First-principles data

crystal, space group, theory, remark, result
sulvanite-type copper vanadium selenide, -, a search for surface states (r2SCAN), -, calculated extent of unoccupied surface states into the band gap 0.19 eV; calculated band gap narrowing due to occupied surface states 0.00 eV; calculated combined extension of occupied and unoccupied surface states into the gap 0.19 eV
CdZn4Te4S, No. 82, r2SCAN+rVV10, -, formation energy from the elements -0.58 eV per atom
TlAgHgSe3, No. 8, r2SCAN+rVV10, -, theoretical density 7.20 g cm⁻³; energy above the lowest-energy combination of other phases 35 meV per atom; cohesive energy per atom 2.61 eV per atom; D(E_F) 0.02 per eV per atom
Ti2Ga5(211), No. 127, r2SCAN, -, surface energy σ 1.48 J m-2
wolframite-type magnesium tungstate, -, r2SCAN, -, elongation of the equilibrium morphology 1.07; Wulff shape flatness 1.5; largest {hkl} Wulff area fraction 24 %; Wulff-shape surface energy Σγ_hkl A_hkl/ΣA_hkl 0.867 J m-2; formation energy of a 5-nanometer particle -2.576 eV per atom; sphericity of the equilibrium crystal shape 0.90
TlThN, No. 129, r2SCAN, -, bulk modulus B_0 61 GPa
MgPdTe(110), No. 216, r2SCAN, "on (110), O next to Mg, H to Te", kinetic barrier to dissociative adsorption of H2O gas with the r2SCAN meta-GGA 0.16 eV; H2O dissociation barrier relative to the adsorbed molecule at the r2SCAN level 1.12 eV; DFT-r2SCAN transition-state energy for bond cleavage in H2O 0.16 eV; r2SCAN dissociative adsorption energy of H2O (adjacent fragments) 0.15 eV
CdC2Se2O6F6, No. 148, HSE06+D3, -, calculated minimum direct band gap 5.83 eV; calculated band gap including spin-orbit coupling 5.47 eV; theoretical density 3.14 g cm⁻³; energy above the lowest-energy combination of other phases 408 meV per atom
chalcopyrite ZnGeSb2, I-42d, r2SCAN, -, magnetization M 0.00 Bohr magnetons per atom
La2IrGe2, C2/m, r2SCAN, -, theoretical density 8.40 g cm⁻³; energy above the lowest-energy combination of other phases -1 meV per atom; cohesive energy per atom 5.49 eV per atom; D(E_F) 0.64 per eV per atom
KAg3Cu4Al8Te16, No. 82, HSEsol, -, calculated VBM–CBM gap 2.04 eV
ScCu3(112), No. 139, the study of adsorption in HSE06 (starting from r2SCAN's structures), -, sulfur adsorption energy calculated with the HSE06 hybrid functional -2.812 eV